r²SCAN run on InGaZnO₄ in a low-density amorphous state at 5.53 g/cm³, Ga atom (bonded to 5 O; to 4 O without the defect; 2.44 Å from the defect) at interstitial H (charge +1; as a hydroxyl; nearest metals Ga at 2.4 Å, In at 2.7 Å, Ga at 2.8 Å, Zn at 2.9 Å and In at 3.5 Å) (remark: such values missed their lab check; a learned potential made the glass) finished: quadrupole coupling C_Q of ⁷¹Ga = 32.5 MHz, field-gradient asymmetry η = 0.54